SrScSi4N7 (P63mc, hexagonal); r²SCAN; conduction-band effective mass 1.20 mₑ
SrZnMnSe3 (Cmcm); r²SCAN; conduction-band effective mass 0.76 mₑ
Cs2NaCrH6 (P-3m1, trigonal); r²SCAN; conduction-band effective mass 1.20 mₑ
CNAS (Ca3Al3NbSi2O14); r²SCAN; conduction-band effective mass 3.70 mₑ
Tl2PbPo2 (R-3m, rhombohedral); r2SCAN+rVV10; conduction-band effective mass 0.17 mₑ
Fr5PaO5 (C2/m, monoclinic); r2SCAN+rVV10; conduction-band effective mass 0.48 mₑ
Na4AgF5 (Immm); r²SCAN; conduction-band effective mass 0.72 mₑ
Rb2YAcO4 (P2/m, monoclinic); r²SCAN; conduction-band effective mass 0.58 mₑ
U2O3Br4 (C2/m); r2SCAN+rVV10; conduction-band effective mass 8.50 mₑ
Sc2NiPtSb2 (Pm, monoclinic); r²SCAN; conduction-band effective mass 1.00 mₑ
Na3AgS2 (Ibam, orthorhombic); r²SCAN; conduction-band effective mass 0.43 mₑ
V2O3(SeO3)2 (P21/c, monoclinic); r2SCAN+rVV10; conduction-band effective mass 6.00 mₑ
Sr2NiF8 (C2/m); r2SCAN+U; conduction-band effective mass 7.50 mₑ
Ca2CuO2Br (R-3m, rhombohedral); r²SCAN; conduction-band effective mass 1.30 mₑ
ordered AlSI0.5Cl0.5 (Cm, monoclinic); r2SCAN+rVV10; conduction-band effective mass 0.56 mₑ
C17H9Cl2NO3Zn (P-1, triclinic); r2SCAN+rVV10; conduction-band effective mass 5.40 mₑ
Cs2NaInP2 (Ibam, orthorhombic); r2SCAN+rVV10; conduction-band effective mass 0.63 mₑ
Ca4AsTe2Cl (P2/m, monoclinic); r2SCAN+rVV10; conduction-band effective mass 0.41 mₑ
Ac2HgPuO8 (P2/m, monoclinic); r²SCAN; conduction-band effective mass 24.00 mₑ
Ga3AsTeSe2 (Cm, monoclinic); r2SCAN+rVV10; conduction-band effective mass 0.12 mₑ
PbTiF6 (R-3m, rhombohedral); r²SCAN; conduction-band effective mass 9.50 mₑ
CrCmOS2 (C2/m, monoclinic); r²SCAN; conduction-band effective mass 2.00 mₑ
ordered K2AgAs0.5P0.5 (Amm2, orthorhombic); r2SCAN+rVV10; conduction-band effective mass 0.40 mₑ
Zr3O3N2 (Cmcm, orthorhombic); r²SCAN; conduction-band effective mass 0.98 mₑ